DFT results

Crystal	System	Theory	Remark	Base-10 logarithm of the TiN(100)-to-SiO2 uptake rate ratio at 150 °C
bare TiN(100) versus amorphous SiO2 with 4.1 OH per nm²	initial uptake of bis(ethylbenzene)molybdenum after the inhibitor acetic acid (100 Pa; a full layer wherever it stays), under 10 Pa of precursor	transition-state theory on optB88-vdW//r2SCAN+rVV10 (no better than guessing on published processes)	r2SCAN+rVV10 missed its lab check on sticking probabilities; first steps on ideal surfaces, not a film's selectivity; one patch of a glass that a learned potential made; the slab has a lower form; this approach missed its lab check on selectivity; uptake on SiO2 is rough; uptake on TiN(100) is rough	-20.3